Ta₃Nb₃As₃SbP₂ (space group C2) | r2SCAN | ω_max(Γ) of the simulation cell: 357.4 cm-1 | enthalpy of mixing ΔH_mix from the Imm2 end members TaNbAsP and TaNbAsSb: 44.23 meV/atom
wurtzite mercury telluride | SevenNet-l3i5 (machine-learned potential) | ω_max(Γ) of the simulation cell: 126.3 cm-1
MoRh₂Pt (space group Cmmm) | SevenNet-0 (machine-learned potential) | ω_max(Γ) of the simulation cell: 188.4 cm-1
Y₅ScWO₁₂ (space group P1) | HSE06 | ω_max(Γ) of the simulation cell: 829.0 cm-1 | enthalpy of mixing ΔH_mix from the R3̄ end members Sc₆WO₁₂ and Y₆WO₁₂: 4.555 meV/atom
CeZrPd2Sb2 (space group C2/m), -1.5% uniaxial strain along [11-20] | SevenNet-l3i5 (machine-learned potential) | ω_max(Γ) of the simulation cell: 179.3 cm-1 | E_strained − E_unstrained: 1.476 meV/atom | applied uniaxial stress (σ > 0 for tension): -1.404 GPa
cobalt aluminide (space group P2₁3) | PET-OMat-S (machine-learned potential) | ω_max(Γ) of the simulation cell: 398.8 cm-1
Na₂SnCl₄F₂ (space group C2/m) | r2SCAN+D3(BJ)-ATM | ω_max(Γ) of the simulation cell: 483.9 cm-1
PdAu (space group Cm) | PET-MAD-S 1.6 (machine-learned potential) | ω_max(Γ) of the simulation cell: 177.4 cm-1 | mixing enthalpy (reference states: Pd and Au, both in space group P63/mmc): -74.78 meV/atom
Al2In2NP3 (space group Cm) | PBEsol | ω_max(Γ) of the simulation cell: 479.1 cm-1 | enthalpy of mixing ΔH_mix from the Cm end members In₄NP₃ and Al₄NP₃: 46.42 meV/atom
MgZn₅S₂Te₄ (space group Cm) | r2SCAN | ω_max(Γ) of the simulation cell: 315.3 cm-1 | enthalpy of mixing ΔH_mix from the Imm2 end members Zn₃STe₂ and Mg₃STe₂: -8.297 meV/atom
Cd₃PbSn₂Se₄Te₂ (space group C2) | PBEsol (remark: doubtful: it relaxed to a cell whose proportions differ from the given one's by over 8%) | ω_max(Γ) of the simulation cell: 146.5 cm-1 | enthalpy of mixing ΔH_mix from the Immm end members Pb₂SnSe₂Te and Cd₂SnSe₂Te: 9.395 meV/atom
lanthanum(III) selenide (space group Pnma) | HSE06 | ω_max(Γ) of the simulation cell: 204.9 cm-1